Simulation summary

When the gas-phase dissociation YMeCl2 → YMeCl + Cl is calculated with PBE0-D3(BJ)//ωB97X-D3(BJ) (remark: not checked against measurements), the D_0 is 5.25 eV.